DFT results

An O vacancy (charge 0; 2.6 Å into the amorphous Al2O3 from the interface; nearest its centre are Al at 1.5 Å, Al at 1.8 Å and Al at 1.9 Å) in a stack of amorphous Al2O3 on β-Ga2O3(-201) was studied in PBEsol on HSE06 geometries (remark: atoms' shifts narrowly missed their lab check; one small model of the interface; the glass has partly ordered), where its defect-induced Al 2p BE shift in the initial-state approximation (one atom, 1.5 Å from the defect center) equals 0.00 eV, its defect-induced Al 2p BE shift in the initial-state approximation (one atom, 1.8 Å from the defect center) equals 0.22 eV, its defect-induced Al 2p BE shift in the initial-state approximation (one atom, 1.9 Å from the defect center) equals 0.32 eV, its defect-induced O 1s BE shift in the initial-state approximation (one atom, 2.3 Å from the defect center) equals 0.44 eV, its defect-induced ΔEB(O 1s) (initial state, one atom 2.7 Å from the defect center, 3rd highest of 3 distinct values there) equals -0.08 eV and its defect-induced O 1s core-level binding energy shift (initial-state approximation, single atom at 2.7 Å from the defect centre, 2nd highest in value of 3 groups there) equals 0.19 eV.